Relaxed structures from a DFT study of Sn on Ga's site at the As core of the perfect 60° dislocation in GaAs (F-43m)

They can include metastable forms and reference structures, such as a clean host or a free molecule. Learned potentials proposed many of the starting structures, and made any amorphous part.

The defect in the dipole's cell (As288Ga287Sn, net moment 1 μB), relaxed in r2SCAN:
576
Lattice="18.9511 -19.7375 -0.8986 22.6495 19.7375 0.508 0 0 16.0337" pbc="T T T"
As 24.827 -0.432 -0.225
As 23.019 -3.709 0.014
Ga 18.341 -2.883 0.002
Ga 25.324 -2.869 0.016
Ga 23.183 -6.172 0.141
As 16.106 -3.758 0.089
As 20.626 -16.861 0.205
Ga 23 -16.026 0.199
As 23.186 -13.56 0.23
Ga 25.55 -12.767 0.245
As 25.607 -10.275 0.227
Ga 20.93 -9.454 0.219
As 20.877 -6.993 0.162
As 27.959 -6.916 0.206
Ga 16.272 -6.197 0.223
As 30.338 -3.433 0.19
Ga 16.118 -16.034 0.266
As 16.276 -13.58 0.324
Ga 18.58 -12.741 0.262
As 18.626 -10.286 0.264
Ga 27.951 -9.434 0.269
Ga 30.301 -5.989 0.273
Ga 14.071 -9.477 0.384
As 14.013 -7.055 0.39
Ga 11.64 -3.003 0.422
As 11.121 -0.622 0.388
As 11.787 -10.287 0.51
Ga 32.875 -2.736 0.495
Ga 9.477 -6.368 0.619
As 7.164 -7.048 0.723
As 9.471 -3.986 0.743
As 40.417 -0.434 0.661
As 33.5 -0.316 0.738
Ga 35.909 0.447 0.692
As 36.457 2.87 0.837
Ga 5.135 -2.891 0.871
Ga 8.002 0.254 1.043
Ga 1.184 0.441 1.044
Ga 32.139 3.973 1.009
Ga 34.447 7.046 0.959
As 5.62 -0.48 1.061
As 8.552 2.659 1.09
As 29.904 3.113 1.145
As 32.134 6.361 1.06
As 11.344 6.128 1.234
Ga 27.566 7.078 1.241
Ga 29.817 10.282 1.163
Ga 13.695 6.97 1.332
As 13.676 9.48 1.276
As 27.525 9.497 1.257
Ga 25.322 13.576 1.339
Sn 11.293 3.386 1.359
Ga 25.452 3.745 1.415
As 18.415 6.154 1.413
As 25.319 6.19 1.354
Ga 20.719 6.984 1.406
As 20.671 9.444 1.378
Ga 16.018 10.294 1.352
Ga 22.974 10.278 1.352
As 23.021 12.733 1.38
As 16.072 12.777 1.355
Ga 18.43 13.567 1.398
As 25.476 16.024 1.416
As 16.28 2.834 1.482
As 23.219 2.861 1.509
Ga 18.577 3.688 1.501
As 18.62 16.029 1.458
Ga 20.992 16.867 1.465
As 14.459 -0.549 1.561
Ga 16.688 0.381 1.679
Ga 23.626 0.422 1.737
As 21.371 -0.441 1.756
As 28.275 -0.356 1.774
As 19.524 -3.718 2.028
Ga 21.799 -2.882 1.989
As 26.606 -3.654 2.064
Ga 14.939 -2.935 2.075
Ga 28.95 -2.768 2.122
Ga 30.269 0.907 2.067
Ga 19.525 -16.022 2.22
Ga 22.038 -12.735 2.237
As 22.094 -10.269 2.226
Ga 24.424 -9.454 2.222
As 17.424 -7.015 2.227
As 24.391 -6.977 2.161
Ga 19.702 -6.172 2.159
Ga 26.717 -6.134 2.186
As 17.191 -16.882 2.257
As 19.708 -13.565 2.259
Ga 15.182 -12.727 2.343
As 29.118 -10.303 2.297
Ga 17.486 -9.46 2.274
As 31.478 -6.881 2.31
As 15.201 -10.293 2.373
Ga 12.87 -6.259 2.41
As 12.75 -3.845 2.4
Ga 10.642 -9.519 2.537
Ga 33.856 -6.117 2.456
As 34.013 -3.633 2.507
As 10.615 -7.121 2.596
Ga 36.449 -2.859 2.57
As 36.964 -0.429 2.686
Ga 39.345 0.422 2.676
Ga 6.076 -6.209 2.752
As 6.156 -3.779 2.848
Ga 8.46 -3.094 2.789
Ga 32.57 0.733 2.787
Ga 35.462 3.792 2.861
As 35.541 6.214 2.942
As 2.248 -0.418 3.046
As 33.171 3.088 2.981
As 9.044 -0.725 3.067
Ga 4.62 0.428 3.082
As 5.154 2.858 3.112
Ga 7.582 3.609 3.144
Ga 30.999 7.118 3.087
As 30.967 9.519 3.145
Ga 28.763 3.908 3.166
As 7.76 6.103 3.151
As 28.721 6.314 3.228
Ga 10.137 6.911 3.239
As 24.116 9.458 3.349
Ga 12.492 10.328 3.262
Ga 26.397 10.307 3.278
As 26.426 12.741 3.326
As 26.602 2.915 3.425
As 14.9 6.132 3.363
As 21.89 6.162 3.416
Ga 17.224 6.977 3.405
Ga 24.167 7.009 3.363
As 17.189 9.453 3.364
Ga 19.516 10.269 3.384
As 19.573 12.734 3.399
Ga 21.901 13.565 3.395
Ga 24.422 16.885 3.44
Ga 13.215 0.183 3.499
As 12.842 2.651 3.475
As 19.782 2.859 3.533
Ga 15.095 3.651 3.482
Ga 22.052 3.706 3.499
As 22.089 16.023 3.46
As 17.912 -0.448 3.729
Ga 20.17 0.412 3.721
Ga 27.046 0.499 3.727
As 24.827 -0.432 3.784
As 23.019 -3.709 4.023
Ga 18.341 -2.883 4.011
Ga 25.323 -2.869 4.025
Ga 23.183 -6.172 4.149
As 16.105 -3.757 4.098
As 20.622 -16.862 4.22
Ga 22.995 -16.026 4.22
As 23.188 -13.56 4.24
As 25.609 -10.277 4.235
Ga 20.929 -9.453 4.228
As 20.877 -6.992 4.171
As 27.958 -6.914 4.216
Ga 16.271 -6.196 4.231
As 30.337 -3.432 4.198
Ga 16.118 -16.033 4.275
As 16.275 -13.579 4.333
Ga 25.556 -12.77 4.252
Ga 18.58 -12.74 4.271
As 18.625 -10.285 4.273
Ga 27.952 -9.432 4.281
Ga 30.3 -5.987 4.282
Ga 14.07 -9.477 4.392
As 14.013 -7.055 4.396
Ga 11.64 -3.012 4.426
As 11.136 -0.636 4.382
As 11.787 -10.286 4.518
Ga 32.874 -2.735 4.504
Ga 9.476 -6.37 4.628
As 7.163 -7.05 4.732
As 40.414 -0.437 4.673
As 33.5 -0.315 4.747
Ga 35.909 0.448 4.701
As 9.469 -3.988 4.75
As 36.457 2.87 4.845
Ga 5.168 -2.861 4.878
Ga 32.138 3.973 5.016
Ga 34.446 7.046 4.967
As 5.709 -0.445 5.072
Ga 8.141 0.323 5.06
Ga 1.181 0.44 5.058
As 8.826 2.74 5.123
As 32.133 6.361 5.068
As 29.903 3.113 5.152
Ga 27.566 7.078 5.25
Ga 29.817 10.281 5.172
Ga 11.38 3.448 5.315
As 11.326 6.001 5.254
Ga 13.663 6.926 5.34
As 13.662 9.448 5.285
As 27.525 9.497 5.266
Ga 25.333 13.588 5.347
Ga 25.452 3.745 5.424
As 18.42 6.156 5.423
As 25.319 6.19 5.363
Ga 20.723 6.988 5.417
As 20.676 9.448 5.387
Ga 16.007 10.275 5.359
Ga 22.979 10.284 5.361
As 23.029 12.74 5.389
As 16.064 12.763 5.364
Ga 18.424 13.559 5.407
As 25.501 16.04 5.426
As 16.315 2.835 5.52
As 23.219 2.862 5.519
Ga 18.602 3.691 5.53
As 18.616 16.022 5.468
Ga 20.989 16.864 5.475
As 14.482 -0.56 5.6
Ga 16.707 0.384 5.695
Ga 23.626 0.423 5.746
As 21.372 -0.441 5.766
As 28.275 -0.356 5.783
As 19.524 -3.717 6.037
Ga 21.799 -2.882 5.998
As 26.605 -3.654 6.073
Ga 14.945 -2.947 6.096
Ga 28.949 -2.769 6.131
Ga 30.269 0.906 6.072
Ga 19.522 -16.021 6.231
Ga 22.039 -12.733 6.244
As 22.093 -10.268 6.234
Ga 24.424 -9.455 6.229
As 17.423 -7.013 6.236
As 24.391 -6.978 6.168
Ga 19.701 -6.172 6.167
Ga 26.716 -6.134 6.195
As 17.189 -16.882 6.267
As 19.709 -13.564 6.267
As 29.12 -10.318 6.299
Ga 17.485 -9.459 6.282
As 31.476 -6.886 6.317
Ga 15.181 -12.725 6.351
As 15.2 -10.292 6.381
Ga 12.871 -6.263 6.419
As 12.751 -3.85 6.406
Ga 10.642 -9.52 6.546
Ga 33.853 -6.12 6.463
As 34.011 -3.635 6.514
As 10.615 -7.122 6.604
Ga 36.446 -2.861 6.578
As 36.962 -0.43 6.694
Ga 39.342 0.422 6.686
Ga 6.076 -6.207 6.76
Ga 8.461 -3.096 6.797
Ga 32.568 0.734 6.794
As 6.158 -3.776 6.859
Ga 35.459 3.793 6.868
As 35.54 6.214 6.95
As 2.267 -0.416 7.049
As 33.169 3.089 6.989
As 9.049 -0.728 7.096
Ga 4.648 0.434 7.075
As 5.202 2.861 7.104
Ga 7.657 3.615 7.129
Ga 30.999 7.118 7.096
Ga 28.765 3.907 7.175
As 7.763 6.108 7.162
As 28.722 6.314 7.236
Ga 10.142 6.888 7.237
As 30.967 9.518 7.153
As 12.684 2.705 7.348
Ga 12.489 10.32 7.268
Ga 26.398 10.308 7.287
As 26.427 12.743 7.335
As 26.603 2.916 7.433
As 14.888 6.123 7.369
As 21.892 6.162 7.426
Ga 17.216 6.968 7.411
Ga 24.169 7.01 7.372
As 17.184 9.446 7.373
As 24.118 9.459 7.357
Ga 19.513 10.266 7.391
As 19.572 12.731 7.407
Ga 21.901 13.565 7.402
Ga 24.43 16.889 7.445
Ga 13.156 0.233 7.46
Ga 15.006 3.638 7.453
Ga 22.061 3.707 7.515
As 22.094 16.023 7.467
As 19.795 2.857 7.554
As 17.916 -0.448 7.747
Ga 20.175 0.409 7.735
Ga 27.047 0.5 7.735
As 24.828 -0.431 7.792
As 23.02 -3.709 8.031
Ga 18.345 -2.883 8.022
Ga 25.323 -2.867 8.033
As 16.11 -3.761 8.114
As 20.638 -16.861 8.22
Ga 23.021 -16.028 8.212
As 23.189 -13.56 8.246
As 25.608 -10.276 8.243
Ga 20.927 -9.451 8.235
As 20.876 -6.991 8.179
As 27.958 -6.92 8.222
Ga 16.272 -6.2 8.243
Ga 23.183 -6.172 8.156
As 30.336 -3.434 8.206
Ga 16.11 -16.032 8.28
As 16.274 -13.578 8.34
Ga 25.554 -12.768 8.26
Ga 18.578 -12.738 8.277
As 18.624 -10.284 8.28
Ga 27.954 -9.44 8.284
Ga 30.299 -5.991 8.289
Ga 14.071 -9.477 8.401
As 14.013 -7.055 8.406
Ga 11.646 -3.019 8.433
As 11.136 -0.645 8.4
As 11.788 -10.287 8.526
Ga 32.872 -2.737 8.511
Ga 9.476 -6.369 8.636
As 7.164 -7.049 8.74
As 40.421 -0.436 8.677
Ga 35.904 0.447 8.708
As 9.471 -3.987 8.759
As 33.496 -0.316 8.755
Ga 5.167 -2.858 8.889
As 36.451 2.87 8.852
Ga 32.139 3.973 9.025
Ga 34.446 7.045 8.976
As 5.705 -0.442 9.083
Ga 8.132 0.328 9.079
Ga 1.192 0.441 9.058
As 8.82 2.741 9.146
As 32.134 6.361 9.077
As 29.904 3.113 9.162
Ga 29.818 10.282 9.18
Ga 11.36 3.45 9.298
As 11.318 6.003 9.265
Ga 13.654 6.924 9.347
Ga 27.567 7.078 9.258
As 13.659 9.446 9.293
As 27.526 9.497 9.274
Ga 25.458 3.745 9.434
As 18.412 6.153 9.43
As 25.32 6.19 9.372
Ga 20.718 6.984 9.424
As 20.673 9.445 9.395
Ga 16.004 10.273 9.368
Ga 22.977 10.282 9.369
As 23.028 12.738 9.397
As 16.064 12.761 9.372
Ga 18.424 13.558 9.414
Ga 25.332 13.588 9.355
As 25.5 16.04 9.434
As 16.264 2.835 9.499
As 23.228 2.86 9.531
Ga 18.567 3.687 9.521
As 18.618 16.022 9.475
Ga 20.992 16.864 9.481
As 14.452 -0.543 9.578
Ga 16.683 0.385 9.698
As 21.376 -0.443 9.777
As 28.276 -0.356 9.79
Ga 23.63 0.421 9.756
As 19.527 -3.718 10.047
Ga 21.802 -2.884 10.007
As 26.606 -3.653 10.079
Ga 14.935 -2.932 10.095
Ga 28.95 -2.768 10.139
Ga 30.269 0.907 10.084
Ga 19.516 -16.021 10.223
Ga 22.037 -12.732 10.249
As 22.092 -10.267 10.24
Ga 24.422 -9.452 10.236
As 17.426 -7.017 10.246
As 24.39 -6.976 10.175
Ga 19.702 -6.173 10.177
Ga 26.715 -6.132 10.199
As 17.185 -16.883 10.267
As 19.707 -13.564 10.272
As 29.118 -10.315 10.309
Ga 17.486 -9.462 10.291
As 31.476 -6.885 10.324
Ga 15.181 -12.726 10.36
As 15.2 -10.292 10.391
Ga 12.873 -6.263 10.429
As 12.75 -3.85 10.418
Ga 33.853 -6.12 10.471
As 34.011 -3.635 10.522
Ga 10.642 -9.52 10.553
As 10.616 -7.123 10.612
Ga 36.446 -2.861 10.584
As 36.961 -0.431 10.699
Ga 39.341 0.422 10.686
Ga 6.075 -6.208 10.768
Ga 8.46 -3.096 10.806
Ga 32.569 0.734 10.804
As 6.158 -3.777 10.868
Ga 35.46 3.792 10.878
As 33.17 3.089 10.998
As 35.541 6.214 10.959
As 9.045 -0.728 11.11
As 2.262 -0.417 11.056
Ga 4.641 0.434 11.083
As 5.192 2.862 11.115
Ga 7.644 3.618 11.141
Ga 31 7.118 11.105
Ga 28.766 3.908 11.185
As 7.758 6.111 11.172
As 28.722 6.314 11.245
Ga 10.137 6.893 11.244
As 30.968 9.518 11.161
As 12.671 2.705 11.337
Ga 12.487 10.321 11.275
Ga 26.397 10.307 11.295
As 26.427 12.742 11.343
As 26.606 2.914 11.444
As 14.883 6.123 11.377
As 21.89 6.161 11.432
Ga 17.213 6.967 11.42
Ga 24.167 7.009 11.379
As 17.182 9.445 11.381
As 24.116 9.457 11.365
Ga 19.512 10.265 11.399
As 19.571 12.73 11.415
Ga 21.9 13.565 11.41
Ga 13.147 0.233 11.459
As 19.781 2.857 11.545
Ga 14.995 3.637 11.458
Ga 22.052 3.705 11.514
As 22.092 16.022 11.474
Ga 24.428 16.888 11.453
As 17.907 -0.447 11.747
Ga 20.167 0.409 11.737
Ga 27.049 0.499 11.744
As 24.83 -0.433 11.802
As 23.021 -3.71 12.041
Ga 18.341 -2.882 12.028
Ga 25.325 -2.87 12.042
As 16.106 -3.759 12.113
As 20.61 -16.863 12.218
Ga 22.977 -16.024 12.202
As 25.606 -10.272 12.249
Ga 20.929 -9.454 12.244
As 20.878 -6.993 12.188
As 27.958 -6.909 12.227
Ga 16.271 -6.198 12.248
Ga 23.184 -6.173 12.166
As 30.338 -3.43 12.213
Ga 16.118 -16.033 12.289
As 16.275 -13.58 12.349
As 23.183 -13.559 12.251
Ga 25.549 -12.763 12.268
Ga 18.58 -12.741 12.286
As 18.626 -10.287 12.29
Ga 27.948 -9.425 12.287
Ga 30.3 -5.985 12.296
Ga 14.071 -9.476 12.411
As 14.013 -7.054 12.417
Ga 11.644 -3.018 12.444
As 11.132 -0.643 12.415
As 11.788 -10.286 12.535
Ga 32.874 -2.735 12.52
Ga 9.476 -6.373 12.643
As 7.163 -7.051 12.748
As 40.41 -0.438 12.682
Ga 35.91 0.448 12.716
As 9.471 -3.991 12.766
As 33.501 -0.315 12.763
Ga 5.165 -2.863 12.897
As 36.457 2.87 12.861
Ga 32.14 3.973 13.035
Ga 34.447 7.046 12.985
As 5.697 -0.446 13.09
Ga 8.121 0.326 13.091
Ga 1.175 0.438 13.059
As 32.134 6.361 13.086
As 8.8 2.742 13.158
As 29.905 3.113 13.171
Ga 29.817 10.28 13.188
Ga 11.344 3.46 13.284
As 11.317 6.01 13.272
Ga 27.566 7.077 13.266
As 13.66 9.449 13.301
As 27.525 9.496 13.282
Ga 25.452 3.744 13.44
As 18.415 6.153 13.436
As 25.319 6.189 13.38
Ga 13.657 6.928 13.355
Ga 20.719 6.985 13.431
As 20.674 9.446 13.403
Ga 16.006 10.274 13.376
Ga 22.977 10.282 13.377
As 23.027 12.738 13.405
As 16.063 12.762 13.38
Ga 18.423 13.558 13.422
Ga 25.331 13.587 13.364
As 25.498 16.038 13.441
As 16.277 2.836 13.497
As 23.219 2.861 13.534
Ga 18.576 3.687 13.522
As 18.614 16.022 13.482
Ga 20.987 16.863 13.487
As 14.458 -0.554 13.575
Ga 16.684 0.385 13.704
As 21.371 -0.442 13.781
As 28.277 -0.357 13.801
Ga 23.626 0.421 13.762
Ga 21.8 -2.883 14.014
As 19.524 -3.718 14.053
As 26.607 -3.655 14.09
Ga 14.939 -2.938 14.1
Ga 28.951 -2.769 14.147
Ga 30.271 0.906 14.092
Ga 19.524 -16.023 14.24
Ga 24.424 -9.453 14.246
As 24.391 -6.977 14.186
Ga 19.702 -6.173 14.184
Ga 26.717 -6.134 14.21
As 17.19 -16.882 14.281
As 19.708 -13.565 14.283
Ga 22.038 -12.735 14.259
As 22.094 -10.27 14.25
As 29.115 -10.295 14.308
Ga 17.486 -9.461 14.299
As 17.424 -7.015 14.252
As 31.477 -6.878 14.331
Ga 15.183 -12.727 14.368
As 15.201 -10.293 14.399
Ga 12.87 -6.258 14.439
As 12.749 -3.844 14.43
Ga 33.856 -6.116 14.479
As 34.013 -3.632 14.53
Ga 10.642 -9.519 14.563
As 10.616 -7.121 14.621
Ga 36.448 -2.859 14.594
As 36.964 -0.429 14.709
Ga 39.344 0.422 14.699
Ga 6.074 -6.21 14.776
Ga 8.459 -3.103 14.811
Ga 32.571 0.733 14.812
As 6.154 -3.781 14.876
Ga 35.462 3.792 14.886
As 33.172 3.088 15.007
As 35.541 6.214 14.967
As 9.031 -0.737 15.118
As 2.24 -0.42 15.059
Ga 4.609 0.427 15.077
As 5.128 2.859 15.099
Ga 7.545 3.618 15.107
Ga 30.999 7.118 15.113
Ga 28.764 3.907 15.192
As 7.75 6.109 15.178
Ga 10.126 6.922 15.233
As 30.967 9.519 15.17
As 12.745 2.683 15.266
As 28.721 6.314 15.253
Ga 12.491 10.33 15.281
Ga 26.396 10.306 15.303
As 14.892 6.132 15.384
As 21.889 6.161 15.44
Ga 17.221 6.972 15.427
Ga 24.167 7.008 15.388
As 17.185 9.449 15.39
As 24.115 9.457 15.373
Ga 19.514 10.267 15.407
As 19.571 12.732 15.423
As 26.425 12.74 15.351
Ga 21.899 13.564 15.418
Ga 13.158 0.205 15.461
As 26.602 2.915 15.45
Ga 15.036 3.65 15.462
Ga 22.051 3.705 15.523
As 22.087 16.022 15.481
Ga 24.419 16.884 15.458
As 19.781 2.858 15.554
Ga 20.168 0.41 15.745
As 17.909 -0.447 15.754
Ga 27.047 0.499 15.752
